Calculations on an O atom (bonded to 1 In and 2 Ga; 2.61 Å from the defect) at an O vacancy holding one H (charge -1; as H on metal; the missing O was bonded to 1 In, 2 Ga and 1 Zn; nearest metals Zn at 1.6 Å, In at 2.0 Å, Ga at 2.3 Å, In at 3.2 Å and Ga at 3.4 Å) in amorphous InGaZnO4 of low density (5.24 g/cm³) with r2SCAN meta-GGA (remark: not checked against measurements; a learned potential made the glass; it may ionize in a larger cell; metals trap two of the electrons, and in HSE06 such forms are almost never as stable as charge +1; without the cell's charged background, about 0.2 eV higher per unit of positive charge; with the core hole its sign may differ) yield an initial-state O 1s core-level shift (CLS) from the mean O binding energy in the defect-free film of 0.19 eV and an initial-state O 1s core-level binding energy shift relative to the same atom in the defect-free structure of 0.23 eV.